DFT results

When sodium gallate (NaGaO2) (space group Pna21) is calculated with DD-RSH-CAM with spin-orbit coupling, the theoretical VBM–CBM gap is 6.95 eV.
When SrLaMgNbO6 (space group Pc) is calculated with DFT-HSE06, the theoretical VBM–CBM gap is 5.17 eV.
We ran rev-vdW-DF2 on HfTe4 (space group P4/mcc) and found that its theoretical VBM–CBM gap is 0.00 eV.
When barium tellurate (BaTeO4) (space group Pbcn) is calculated with G0W0 with spin-orbit coupling, the theoretical VBM–CBM gap is 5.22 eV.